When MgIn2SnN4 (#121) (constrained to the MgGa2SnN4 lattice) is calculated with HSE12s, the softest optical mode frequency at q = 0 (negative if unstable) is 137.5 1/cm.

We ran r2SCAN on In2Ti2O7 (C2/m) (-2% biaxial strain in the (001) plane) and found that its softest optical mode frequency at q = 0 (negative if unstable) is 94.97 1/cm.

When Cu3NCl2I (#6) is calculated with PBEsol, the softest optical mode frequency at q = 0 (negative if unstable) is -39.33 1/cm.

When Mg4Zn3Ga (#123) is calculated with SevenNet-l3i5 (machine-learned potential), the softest optical mode frequency at q = 0 (negative if unstable) is 54.24 1/cm.

We ran HSE06 on NiCu2 (#164) (+1.5% [11-20] uniaxial strain) and found that its softest optical mode frequency at q = 0 (negative if unstable) is 97.71 1/cm.

When Y4FeRuNi2 (#139) (under biaxial strain of -1.5% in the (110) plane) is calculated with PET-OMat-S (machine-learned potential), the softest optical mode frequency at q = 0 (negative if unstable) is 81.26 1/cm.

We ran PBEsol on BaSr3O4 (#221) (under biaxial strain of -1% in the (001) plane) and found that its softest optical mode frequency at q = 0 (negative if unstable) is 56.41 1/cm.

We ran r2SCAN on monoclinic aluminum orthoniobate (under biaxial strain of +1% in the (001) plane) and found that its softest optical mode frequency at q = 0 (negative if unstable) is 118.4 1/cm, its average high-frequency dielectric constant is 3.909 and its static refractive index n(0) averaged over directions is 1.977.